Calculated properties

Calculations on AgTaO3 (space group Pm-3m) (+3% biaxial strain in the (001) plane) with PBEsol yield a CBM effective mass of 0.32 m_e.